First-principles data

Task: estimate the r²SCAN+rVV10 result for the reaction Mo(C6H6)2 → Mo(C6H6)* + C6H6 on β-Si3N4(0001) with surface group densities of 6.0 nm⁻² (OH) and 6.0 nm⁻² (NH) (1.50 nm² cell) (remark: this method missed its lab check on barriers; a lower path may exist; a structure isn't fully relaxed; from a constrained structure, not a true saddle; the slab has a lower form).
Answer: ETS − E(separated reactants) 2.21 eV

Q: What does CCSD(T)//ωB97X-D3(BJ) give for the gas-phase dissociative ionization e⁻ + SiMeCl3 → SiCl3⁺ + CH3 + 2 e⁻ (remark: not checked against measurements)?
A: The thermochemical threshold at 0 K is 11.85 eV.

Task: estimate the r²SCAN+rVV10 result for the reaction Ta-N + HF → Ta-F + H-N of one molecule with one Ta-N bond in amorphous Ta3N5 (at one 2.11 Å bond picked for a low transition state, with the attacked Ta bonded to 7 N, and the leaving N to 3 Ta at angles of 91° and 138° to the bond, before the molecule comes) (remark: a learned potential made the glass).
Answer: net atomic charge on the attacked Ta (Bader) 2.53 e and net Bader charge on the departing N -1.47 e

Q: What does DFT-LDA give for perovskite SrTiO3 ((110) film clamped to the lattice of LaNiO3, space group Imma, pseudocubic axes a ≤ b) (remark: not checked against measurements)?
A: The unit-cell edge length a is 3.844 angstrom, the b lattice parameter is 3.844 angstrom, the lattice parameter c is 3.759 angstrom, the cell volume per formula unit is 55.49 Å³, the mean interoctahedral B–X–B bond angle is 167.4 degrees and the largest deviation of α, β or γ from 90° is 2.5 degrees.